DFT results

LiBiOSe (P4/nmm)
functional: rVV10
E_form: -1.16 eV/atom

AgCu2I4 (I-4)
functional: DFT-LDA
remark: doubtful: it includes the strain energy of another functional's geometry
E_form: -0.42 eV/atom

TaV5Rh2 (P-4m2)
functional: OFR2
remark: doubtful: it includes the strain energy of another functional's geometry
E_form: -0.31 eV/atom

LaPd2Sn2 (C2/m)
functional: MACE-MPA-0 (machine-learned potential)
E_form: -0.80 eV/atom

TiCu4Al (F-43m)
functional: HSE06 hybrid DFT
remark: doubtful: it includes the strain energy of another functional's geometry
E_form: -0.06 eV/atom

Ga2Se2S (Cm)
functional: r2SCAN+D3(BJ)
E_form: -0.67 eV/atom

La2AlSi2 (Immm)
functional: DFT-LDA
E_form: -0.65 eV/atom

RbCsPdC2 (P3m1)
functional: HSE06 hybrid DFT
E_form: -0.04 eV/atom

Zr8Fe3Ni (P422)
functional: GGA-PBEsol
E_form: -0.21 eV/atom

Cu5Pd (R32)
functional: r2SCAN meta-GGA
E_form: -0.04 eV/atom

V2MoRu (Fm-3m)
functional: SG4
E_form: -0.26 eV/atom

NaIrTe2 (R3m)
functional: BLYP
E_form: -0.39 eV/atom

Ir6Al2B (Fm-3m)
functional: TM
remark: doubtful: it includes the strain energy of another functional's geometry
E_form: -0.37 eV/atom

BaSr2MgO (P4/mmm)
functional: RPA@r2SCAN
remark: doubtful: it includes the strain energy of another functional's geometry
E_form: -1.15 eV/atom

As2O2Te (I4/mmm)
functional: GGA-PBEsol
E_form: -0.47 eV/atom

MoNiRu (P-6m2)
functional: SevenNet-0 (machine-learned potential)
E_form: -0.07 eV/atom

HfTaB4 (P6/mmm)
functional: TM
E_form: -0.95 eV/atom

KBiF6 (P312)
functional: HSE06 hybrid DFT
E_form: -2.26 eV/atom

LiBeAs (P63mc)
functional: PET-MAD-S 1.6 (machine-learned potential)
E_form: -0.54 eV/atom

Mg2SiS4 (Fd-3m)
functional: optB88-vdW
E_form: -1.26 eV/atom

Hf2TiPt9 (P-3m1)
functional: r2SCAN meta-GGA
E_form: -1.06 eV/atom

KSnBr3 (R3c)
functional: HSE06 hybrid DFT
E_form: -1.30 eV/atom

TiTaAl2 (P2/m)
functional: HSE06 hybrid DFT
E_form: -0.16 eV/atom

Mn2OsAl3 (P4/mmm)
functional: HSE06 hybrid DFT
remark: doubtful
E_form: -0.30 eV/atom